Crystal  Symmetry  System  Theory  Remark  Result
Zr<sub>3</sub>Al<sub>4</sub>C<sub>6</sub>  R-3m, #166  -  HSE06+SOC  -  intrinsic S at 300 K -2 μV/K
Zr<sub>3</sub>Ir<sub>2</sub>CuAl<sub>3</sub>  P-62m, #189  -  r²SCAN  -  Ir quadrupolar coupling constant C<sub>Q</sub> (absolute value) 874 MHz; highest zero-field quadrupole resonance frequency of the Ir nuclei 437 MHz
a-GeO<sub>2</sub>  -  C at an interstitial site (C<sub>i</sub>)  HSE  this method failed its lab check; a learned potential made the glass  site-to-site spread (1σ) of the (+2/0) transition level above the valence band maximum 0.30 eV
Ca<sub>2</sub>MnInO<sub>5</sub>  P2<sub>1</sub>, #4  -  r²SCAN  -  Curie-Weiss temperature θ<sub>CW</sub> -136 K
bixbyite In<sub>2</sub>O<sub>3</sub>  -  Ba substituting for In (Ba<sub>In</sub>), Wyck. 8a, frac. coords. 0 0 0, most defect-favoring growth limit  r2SCAN with HSE06 band edges  -  formation energy (E<sub>F</sub> = E<sub>g</sub>/2) 3.07 eV
WMoS<sub>4</sub>  P-6m2, #187  -  HSE06+SOC  -  intrinsic S at 600 K -92 μV/K; intrinsic S at 900 K -67 μV/K
Au<sub>2</sub>Al<sub>2</sub>Sn  P6<sub>3</sub>/mmc, #194  197Au Mössbauer spectrum  r²SCAN  -  ΔE<sub>Q</sub>(Au) -0.14 mm/s; electric field gradient V<sub>zz</sub> at Au -1.30 ×10²¹ V/m²; Au-site field-gradient asymmetry parameter 0.00
Mn<sub>3</sub>Fe  Immm, #71  -  r2SCAN+SOC  -  magneto-crystalline anisotropy energy density K<sub>MCA</sub> 0.19 MJ/m³; magnetocrystalline energy 0.015 meV per magnetic atom